Q: What does rev-vdW-DF2 give for the dissociation step *CH2C → *CH2 + *C on the (100) facet of CoSi terminated by both Co and Si (remark: not checked against measurements; the surface itself rearranges)?
A: The ΔE_r (each adsorbed species calculated separately) is 1.01 eV.

Task: estimate the HSE06-D3(BJ)//r²SCAN+rVV10 result for the reaction OH* + OctSH → C8H17S* + H2O (OctSH = 1-octanethiol) on amorphous Al2O3 with 7.2 OH per nm² (2.22 nm² cell) (remark: not checked against measurements; one patch of a glass that a learned potential made; the slab has a lower form).
Answer: adsorbed-product state energy with respect to the isolated reactants -0.59 eV, overall reaction energy, separated reactants to separated products -0.27 eV, net reaction energy with reactants and products at infinite separation and the surface annealed -0.40 eV and desorption energy of the gaseous by-product 0.32 eV

Q: What does r²SCAN+rVV10//rev-vdW-DF2 give for the elementary step CH3CH(CH3)NCH* → CH3CH(CH3)N* + CH* on NiAl(110) with mixed Al/Ni termination (remark: not checked against measurements)?
A: The ΔE_r (each adsorbed species calculated separately) is -0.22 eV.

Q: What does RPBE//rev-vdW-DF2 give for the decomposition of surface-bound ZnCl2 to surface-bound ZnCl and chlorine adatom on Cu(111) (remark: this method puts whole depositions too far uphill)?
A: The ΔE_r (each adsorbed species calculated separately) is -0.49 eV.

Q: What does r²SCAN+rVV10//rev-vdW-DF2 give for the reaction Ti(C2H5)Br3* → TiBr3* + C2H5* on Al-terminated Al3Ti(110) (remark: this method puts whole depositions too far uphill; may include the slab's own magnetism; the program warned about an electronic state)?
A: The ΔE_r (each adsorbed species calculated separately) is 0.18 eV.

Task: estimate the optB88-vdW//rev-vdW-DF2 result for the reaction N2* → 2 N* on Ir(111) precovered with 7.8 NH per nm² (1.03 nm² cell) (remark: not checked against measurements; the layer rearranges into a higher form than its reference, and a lower one may exist).
Answer: ΔE_r (each adsorbed species calculated separately) 1.78 eV

Q: What does RPBE//rev-vdW-DF2 give for the reaction Mo(CH3NCH2)(N(CH3)2)* → Mo(N(CH3)2)* + CH3NCH2* on Mo/N-terminated β-Mo2N(001) (remark: this method puts whole depositions too far uphill)?
A: The ΔE_r (each adsorbed species calculated separately) is 0.75 eV.

Q: What does r²SCAN+rVV10 give for the reaction Si-O + NH3 → Si-NH2 + H-O of one molecule with one Si-O bond in a-Si4O5N2 (site selected as typical, Si–O distance 1.62 Å, first shell of 3 O and 1 N for the attacked Si and 2 Si for the leaving O, Si–O–Si = 124°) (remark: this method missed its lab check on reaction energies; a learned potential made the glass; other bonds change too; the attacked bond doesn't fully break)?
A: The net reaction energy E_rxn (reference: molecule in vacuum and empty glass matrix, negative values favorable) is 1.39 eV.

Task: estimate the rev-vdW-DF2 result for the reaction TaCp(CO)3* → TaCp(CO)2* + CO* on Al-terminated Al3Ta(110) (remark: this method puts whole depositions too far uphill).
Answer: ΔE_r (each adsorbed species calculated separately) -0.15 eV

Q: What does optB88-vdW//rev-vdW-DF2 give for the reaction Mo((CH3)3CN)(N(CH3)2)2* → Mo((CH3)3CN)(N(CH3)2)* + N(CH3)2* on Mo(321) (remark: this method puts whole depositions too far uphill; a ligand is bound by another atom than usual)?
A: The ΔE_r (each adsorbed species calculated separately) is -1.25 eV.

Task: estimate the optB88-vdW//r²SCAN+rVV10 result for the reaction O-H* + HfCp2Cl2 → O-Hf(C5H5)Cl2* + CpH (HfCp2Cl2 = dichlorobis(cyclopentadienyl)hafnium) on amorphous Ta2O5 with 4.7 OH per nm² (1.27 nm² cell) (remark: not checked against measurements; one patch of a glass that a learned potential made; the slab has a lower form).
Answer: adsorbed-product state energy with respect to the isolated reactants -1.67 eV, overall reaction energy, separated reactants to separated products -0.97 eV and desorption energy of the gaseous by-product 0.70 eV

Task: estimate the rev-vdW-DF2 result for the reaction Pt(CH3)2(Cp)* → Pt(CH3)(Cp)* + CH3* on Si-terminated PtSi(011) (axes b < a < c) (remark: this method puts whole depositions too far uphill; the surface itself rearranges).
Answer: ΔE_r (each adsorbed species calculated separately) -1.14 eV